First-principles data

When GaBiV₂O₈ (P1̄) is calculated with PBEsol (remark: doubtful), the hole mass (harmonic mean over directions) is 1.494 m_e.
We ran HLE17 on the (010) surface of SrMgZn2F8 (Cmmm) (10.6 Å film) and found that its electron affinity is 3.6 eV.
We ran HISS on the GdFe₂B₂ (100) surface (I4/mmm) (3.6 Å slab) and found that its calculated band gap is 0.0 eV.
When Te_As in ordered GaP₀.₇₅As₀.₂₅ (P222₁) (sublattice concentration 1/4) is calculated with PBEsol, the calculated widest gap near the Fermi level is 1.000 eV and the calculated gap between filled and empty levels is 0.000 eV. As measured, GaP0.75As0.25 (alloy, F-43m) has a band gap of 2.12 eV (300 K, indirect, single-crystal epitaxial film, optical measurement).
We ran HSE06 on the orthorhombic Co₂Si (110) surface (5.8 Å slab) (remark: doubtful: it includes the strain energy of another functional's geometry) and found that its surface energy is 1.5 J/m2.
When Zn4Se2TeS (Pm) is calculated with B1WC (remark: doubtful: it includes the strain energy of another functional's geometry), the energy of mixing from Zn2SeTe and Zn2SeS in the R3m structure is 17.72 meV/atom.
We ran optB88-vdW on Au_Rh in TiRh₃ (P6₃/mmc) (sublattice concentration 1/18) (remark: doubtful: it includes the strain energy of another functional's geometry) and found that its substitution energy is 0.3 eV.
We ran PBEsol on C substituting for N (next to 3 Mo and 3 Zr) in ZrMoN2 (Pnma) (1 in 16) and found that its substitution energy is 1.2 eV.
We ran HSE12s on Sc4RhInGa2 (R-3m) and found that its density of states within about 0.2 eV of the Fermi level is 0.361 states/eV per atom.
When the Fr₂TaCl₆ (111) surface (Fm3̄m) (18.0 Å slab) is calculated with HSEsol (remark: doubtful: the cells may be in different spin or electronic states, so their differences needn't come from the stated change), the density of states within about 0.2 eV of the Fermi level is 0.865 states/eV per atom.
We ran PBEsol on the MgTi₂Ir₂ (100) surface (P4/mbm) (11.1 Å slab) and found that its density of states within about 0.2 eV of the Fermi level is 0.891 states/eV per atom.
When UCuAs₂ (P4/nmm) is calculated with PBEsol, the lattice constant a is 3.905 Å, the lattice constant c is 9.324 Å, the density is 10.54 g/cm³, the mean distance to the nearest neighbour is 2.667 Å and the shortest distance between two atoms is 2.501 Å. Measurements on it find a density of 10.04 g/cm³ (tetragonal).
When the InAl₃N₂As₂ (112̄0) surface (P3m1) (5.5 Å slab) is calculated with HSE12s (remark: doubtful: this k-mesh is coarse for a metal), the ionization energy is 5.5 eV.
We ran PBEsol on Vac_P⁰ (site 2 of 3) in ordered NbAs₀.₂₅P₀.₇₅ (Pc) (supercell size: 32 atoms) (remark: doubtful) and found that its calculated gap between filled and empty levels is 0.000 eV.
We ran PBEsol on Ti_Sc (site 2 of 3) in Sc₅Ir₆Sn (C2/m) (sublattice concentration 1/10) and found that its substitution energy is 0.4 eV.
We ran MS1 on the MgRuGa (110) surface (I4mm) (9.0 Å slab) and found that its work function is 4.2 eV.
We ran r2SCANh on In₂Ga₂B₄AsP₇ (P1) (remark: doubtful: it includes the strain energy of another functional's geometry) and found that its energy of mixing from InGaB2As4 and InGaB2P4 in the Cm structure is -7.057 meV/atom.
We ran v2-sregTM on the NdAlH₆ (112̄0) surface (R3̄m) (15.7 Å slab) (remark: doubtful) and found that its net moment is 0.4 μB/atom.
We ran HSE06 on Y₃ZnGa₃Ge₂ (P6̄2m) and found that its density of states within about 0.2 eV of the Fermi level is 0.250 states/eV per atom.
When Sr₂LaInTe₄ (P2/m) is calculated with PBEsol, the calculated gap between filled and empty levels is 0.000 eV.
When Ta₂TiO₆ (P4₂/mnm) is calculated with MACE-MPA-0 (machine-learned potential), the volume is 12 Å³/atom.
When LaScGa₂ (P4/mmm) is calculated with HSE06, the density of states within about 0.4 eV of the Fermi level is 0.452 states/eV per atom, the shear modulus (Hill average) is 37.79 GPa, the Young's modulus (Hill average) is 95.51 GPa, the elastic constant C11 is 87.51 GPa, the elastic constant C12 is 60.68 GPa and the elastic constant C13 is 48.28 GPa.
We ran PBEsol on Al₂CS (I4̄2d) and found that its elastic constant C33 is 169.4 GPa, its elastic constant C44 is 94.00 GPa, its Poisson's ratio (Hill average) is 0.260, its longitudinal speed of sound in a polycrystal is 8.760 km/s, its transverse speed of sound in a polycrystal is 4.986 km/s and its elastic Debye temperature is 666.4 K.
When MgCd3S2Te2 (Cm) is calculated with TM, the mean electron mass is 0.14 m_e.